| formula | space group | functional | surface energy [J/m2] |
|---|---|---|---|
| tetragonal LiCu2SbS4(101) surface | I-4 | r²SCAN+rVV10 | 0.54 |
| hexagonal TbIr3B2(10-11) surface | P6/mmm | r2SCAN | 1.95 |